Calculated properties

rMS-RPBEl gives GaNb3C in Cmcm, no. 63 a density of states N(E) averaged over approximately EF ± 0.4 eV of 0.437 states/eV per atom. DFT (r2SCAN) gives a neutral H interstitial defect in hafnium germanate in I41/amd, no. 141 (36 atoms per supercell) a net magnetic moment of the simulation cell (spin only) of 1 Bohr magnetons and a largest atomic spin magnetic moment of 0.162 Bohr magnetons. hybrid DFT (HSE06) predicts that a neutral Cr vacancy in Ba2CaCr2O6 in I4/mmm (44-atom cell, from the pure elements) has an E_f of 4.19 eV. hybrid DFT (HSE06) predicts that SnZr2HfO8 in P-42m, no. 111 has a computed energy band gap of 5.66 eV. DFT (r2SCAN) gives Ba5Sb3 in P63/mcm, no. 193 a cell parameter a of 10.12 Å and a lattice parameter c of 7.866 Å. Experiment gives it a = 9.97, c = 7.73 Å (Mn5Si3 type, X-ray diffraction). DFT (LDA) gives Al2In4B2SbAs7 in Cm, no. 8 (remark: doubtful: it includes the strain energy of another functional's geometry) an E_mix (ref. In2AlBAs4 and In2AlBSb4, both Amm2) of 14.98 meV/atom. DFT (LDA) predicts that the (110) surface of HgIn4Se3 in Pmn21, no. 31 (film thickness 12.0 Å) has a computed energy band gap of 0.33 eV. DFT (r2SCAN) gives the (110) surface of Hf2CN in P4/nmm, no. 129 (film thickness 11.4 Å) a vacuum work function of 2.73 eV. MS-B86bl predicts that the neutral O vacancy (site 2 of 5) in FeZnPO5 in P-1, no. 2 (32 atoms per supercell) has a net magnetic moment of the simulation cell (spin only) of 0.002 Bohr magnetons and a largest atomic spin magnetic moment of 4.020 Bohr magnetons. DFT (PBEsol) predicts that the (010) surface of Mo2La2C3 in C2/m, no. 12 (film thickness 8.6 Å) has a surface energy σ of 1.76 J m-2. optB88-vdW predicts that Ni replacing Mo in scheelite-type calcium molybdate (site fraction 1/4) has a net magnetic moment of the simulation cell (spin only) of 4 Bohr magnetons and a largest atomic spin magnetic moment of 1.394 Bohr magnetons. DFT (r2SCAN) gives a neutral H interstitial in Y2O2Te in I4/mmm (25-atom cell, from the pure elements) an E_f of 1.38 eV.